Calculations on Cl on O's site in amorphous InGaZnO4 of low density (5.53 g/cm³) (at an O site originally bonded to Ga at 1.85 Å, Zn at 1.93 Å, In at 2.14 Å) with HISS (remark: a learned potential made the glass; not checked against measurements; one site in one model; one of its charges may have a lower form; the ion has left its site, so it's more like an interstitial near a neutral vacancy; includes a lasting rearrangement of the glass) yield a (+/−) transition level below the conduction band of -0.16 eV.